We ran r²SCAN+SOC on tetragonal Ag-Rh-Cu compound Ag2RhCu (space group P4mm) (lattice fixed to that of Ir2RhCu) and found that its DOS within ~0.2 eV of EF is 0.833 states/eV per atom.

We ran PET-OMAD-S (machine-learned potential) on rhombohedral ordered SrS0.5Te0.5 (space group R-3m) (remark: without LO-TO splitting) and found that its ω_max(Γ) is 191 1/cm.